We ran HSE06 on the intermetallic Hf$_5$TaFe$_4$ (110) surface in P4/mmm (thickness t = 8.8 Å) and found that its work function is 4.38 eV.
When the intermetallic WAg (100) surface in Cmme (thickness t = 6.3 Å) is calculated with PBEsol, the work function is 4.26 eV.
We ran r2SCAN+D3(BJ)-ATM on the intermetallic CaMg$_5$Ag$_2$ (010) surface in Immm (thickness t = 8.7 Å) and found that its work function is 3.27 eV.
We ran HSE06 on the (100) surface of SrZn2GeSi in I4mm (4.3 Å film) and found that its work function is 3.30 eV.
We ran r2SCAN on the (110) surface of Zr5Ru in P4/mmm (9.2 Å film) and found that its work function is 3.89 eV.
When the intermetallic La$_2$Rh$_2$Zn (001) surface in C2/c (thickness t = 3.8 Å) is calculated with r2SCAN, the work function is 2.80 eV.
We ran HSE06 on a (110) surface slab of intermetallic Mg$_8$La (film thickness ~14 Å, {100}-oriented with respect to the parent cubic axes, In in place of the outermost Mg) and found that its work function is 4.01 eV.
We ran PBEsol on the (010) surface of rhodium platinum germanide (RhPt$_2$Ge$_4$) in C2/m (thickness t = 5.0 Å) and found that its work function is 4.72 eV.
When the intermetallic V$_3$Rh$_2$Pt (110) surface in P4/mmm (thickness t = 5.7 Å) is calculated with HSEsol, the work function is 4.74 eV.
When a (001) surface slab of intermetallic BaRhIn$_2$ (thickness ~8 Å, Ga replacing the outermost In atoms) is calculated with LDA, the work function is 3.78 eV.
When the intermetallic TiNiZnIn (110) surface in F$\bar{4}$3m (thickness t = 6.6 Å) is calculated with r2SCAN, the work function is 4.55 eV.
When the intermetallic Mg$_5$Cu (10$\bar{1}$0) surface in P$\bar{6}$2m (thickness t = 13.8 Å) is calculated with rVV10, the work function is 3.56 eV.
When the intermetallic NiCu$_4$Al$_5$ (101) surface in P4/mmm (thickness t = 8.7 Å) is calculated with HSE06, the work function is 4.40 eV.
We ran TASK on the intermetallic V$_4$Pt (10$\bar{1}$1) surface in R$\bar{3}$m (thickness t = 10.5 Å) and found that its work function is 2.91 eV.
We ran PBEsol on the (100) surface of nickel copper silicide (NiCu$_2$Si) in I$\bar{4}$m2 (thickness t = 7.2 Å) and found that its work function is 4.83 eV.
When the intermetallic Sc$_2$Ag$_2$Al (110) surface in Cmmm (thickness t = 4.2 Å) is calculated with PBEsol, the work function is 3.52 eV.